## ReEuBa2O6 (No. 225), (110)-oriented surface, 11.9 Å film
HSE results
remark: not the ground state; doubtful
calculated E_g: 0.47 eV